1. hydroxylated α-cristobalite SiO2(101) (single silanols, 4.9 OH/nm²), band of the Si-O stretch of OH bonded to Si (the higher in wavenumber of 2 such; one mode per cell) at the reacting site after the step O-H* + HfCp(NMe2)3 → O-Hf(C5H5)(NMe2)2* + HNMe2, 1.6 nm² per periodic cell: PBEsol (remark: the product may have lower forms) average length of the stretching bonds 1.612 angstrom
2. bare Ir(111), band of the O-H stretch of OH bonded to two Ir (one mode per cell) at the reacting site before the step OH* → O* + H* (earlier: OH is adsorbed alone), 1.0 nm² cell: PBEsol average length of the stretching bonds 0.984 angstrom
3. a-InGaZnO4 (6.9 OH/nm²), band of the symmetric Mo-O stretch of O bonded to Mo (one mode per cell) at the reacting site before the step O-H* + O-MoO2Cl* → (O)2MoO2* + HCl (earlier: MoO2Cl2 binds at O-H and loses Cl as HCl), 1.2 nm² per periodic cell: r2SCAN+rVV10 (remark: one small patch, and a learned potential made the glass) average length of the stretching bonds 1.700 angstrom, longitudinal Cartesian force constant between the bonded atoms 45.0 eV/Å²
4. Ge(100)-(2×1), with one SH and one H on each dimer, and every SH on the same side of the row, band of the S-H stretch of SH bonded to Ge (one mode per cell) at the reacting site before the step S-H* + HfCl4 → S-HfCl3* + HCl, 1.3 nm² cell: PBEsol average length of the stretching bonds 1.358 angstrom
5. W(110) with 0.5 ML O in threefold hollows, (2×1), band of the W-O stretch of O bonded to Hf and three W (the 2nd highest in wavenumber of 3 such; one mode per cell) at the reacting site after the step HfCl4 → HfCl3* + Cl*, 1.1 nm² per periodic cell: r2SCAN+rVV10 (remark: the product may have lower forms) average length of the stretching bonds 2.086 angstrom, longitudinal Cartesian force constant between the bonded atoms 10.5 eV/Å²
6. adsorbate-free Rh(111), band of the Al-Cl stretch of Cl bonded to Al (one mode per cell) at the reacting site after the step AlCl3 → AlCl2* + Cl*, 1.0 nm² per periodic cell: PBEsol (remark: the product may have lower forms) average length of the stretching bonds 2.102 angstrom
7. α-Al2O3(0001) (hydroxylated, bridging OH: 15.3 nm⁻²), band of the Mo-Cl stretch of Cl bonded to Mo (the lower in wavenumber of 2 such; one mode per cell) at the reacting site after the step O-MoCl4* + H2O → O-MoCl3(OH)* + HCl (earlier: MoCl5 binds at O-H and loses Cl as HCl), 1.4 nm² per periodic cell: PBEsol (remark: the product may have lower forms) average length of the stretching bonds 2.327 angstrom
8. β-Si3N4(10-10) covered with NH2 (4.5 nm⁻²) and NH (4.5 nm⁻²), band of the antisymmetric C-H stretch of CH3 bonded to N (the 2nd highest in wavenumber of 3 such; 4 modes per cell) at the reacting site after the step N-H* + Hf(NMe2)4 → N-Hf(NMe2)3* + HNMe2, 1.3 nm² per periodic cell: PBEsol (remark: the product may have lower forms) average length of the stretching bonds 1.114 angstrom